With r2SCAN, we obtain for La5YGe4 in #123 a heat of formation of -0.6 eV atom⁻¹.

With r2SCAN+U, we obtain for Ti2GeO3 in #12 a ρ of 4.53 g/cm3, a signed distance to the hull of all other phases (positive above) of 91 meV/atom and an electronic DOS g(E_F) of 0.07 per eV per atom.

Calculations on YNi2C2 in #63 with r2SCAN yield a ρ of 6.81 g/cm3, a signed distance to the hull of all other phases (positive above) of 95 meV/atom, a crystal binding energy relative to isolated atoms of 6.00 eV atom⁻¹ and an electronic DOS g(E_F) of 0.44 per eV per atom.

Calculations on SrLaMnRhO6 in #146 with r2SCAN+U yield a largest site-resolved magnetic moment of 2.75 Bohr magnetons, a magnetisation μ_0M of 0.30 T and a ferromagnetic stabilization energy relative to the lowest competing magnetic order of 17 meV per magnetic atom.

With r2SCAN, we obtain for Mg3ScAlN4 in P63mc a calculated E_gap of 1.7 eV.

With r2SCAN+U, we obtain for NiSc2O4 in #2 a heat of formation of -3.1 eV atom⁻¹.

With r2SCAN, we obtain for Ag3HSe2O8 in #2 a V/N of 13 Å³ per atom.

With HSE06, we obtain for Nd2CuAlO6 in #14 (remark: 4f levels left out) a calculated minimum direct energy gap of 2.52 eV.

Calculations on Mn2Sn2O5 in #2 with r2SCAN+U+rVV10 yield a heat of formation of -1.8 eV atom⁻¹.

With PBEsol, we obtain for Hf3Ni8Zn5 in #221 a heat of formation of -0.4 eV atom⁻¹.

Calculations on BaVSe4 in #1 with r2SCAN yield a net magnetic moment μ of 0.0 Bohr magnetons per atom.

With r2SCAN, we obtain for Ni2Co2SeS7 in P1 a heat of formation of -0.4 eV atom⁻¹.